Computed values

formula, symmetry, system, functional, remark, result
BiIn3S4, Cc, -, HSE06+SOC, -, intrinsic carrier concentration at 600 K 2e+15 cm^-3; intrinsic carrier concentration at 900 K 1.3e+17 cm^-3
CaSn4Te5, I4/mmm, holes, r2SCAN+SOC, "The undoped crystal's own electrons and holes change the coefficient by 10 μV/K or more up to 10¹⁹ per cm³ at 600 K and up to 10¹⁹ at 900 K, and the second set's often at heavier doping and lower temperature too. Those values hang on the gap, and on giving electrons and holes the same relaxation time. r2SCAN usually makes a gap too narrow. HSE06 gives these bands a gap of 0.32 eV", thermoelectric power at 300 K and a carrier density of 1e+18 cm⁻³ 265 μV K⁻¹; thermoelectric power at 300 K and a carrier density of 1e+19 cm⁻³ 120 μV K⁻¹; thermoelectric power at 300 K and a carrier density of 1e+20 cm⁻³ 72 μV K⁻¹; thermoelectric power at 300 K and a carrier density of 1e+21 cm⁻³ 19 μV K⁻¹